DFT results

## orthorhombic W₂VReS₈ (space group Pmm2, No. 25), Sᵢ[0] center, 24-site supercell, all Δμ = 0 relative to the elemental phases
r2SCAN+rVV10 results
remark: doubtful: it includes the strain energy of another functional's geometry
formation energy: 2.60 eV